First-principles data

Within harmonic transition-state theory on rev-vdW-DF2, splitting of Rh(CH$_2$CHCH$_2$)(CO)$_2$* into Rh(CH$_2$CHCH$_2$)(CO)* and CO* on the (111) face of rhodium with preadsorbed oxygen at 7.9 × 10¹⁴ cm⁻² (1.01 nm² cell) (remark: this method missed its lab check on clean surfaces' barriers; the layer rearranges into a higher form than its reference, and a lower one may exist; the saddle has no imaginary mode on a rigid slab; the search may have missed a lower arrangement of the layer; may be too fast, as any rise to the separated fragments isn't counted) is found to have a log10 k$_f$(200 °C) in s⁻¹ of 7.3, a log10 k$_f$(300 °C) in s⁻¹ of 8.3 and a log10 k$_f$(400 °C) in s⁻¹ of 9.0.